{"formula": "baddeleyite-type hafnium(IV) oxide", "case": "carbon on the oxygen site, 4-coordinate O site, mean O–Hf bond length 2.20 Å, spin-only moments 1 μB (charge -1) and 0 μB (charge -2)", "xc": "DD-r²SCAN", "remark": "one charge is never the lowest (negative U); the host also self-traps holes; such barriers missed their lab check, and real ones can be far lower", "Marcus barrier for hole capture in charge state -2 [eV]": 1.57}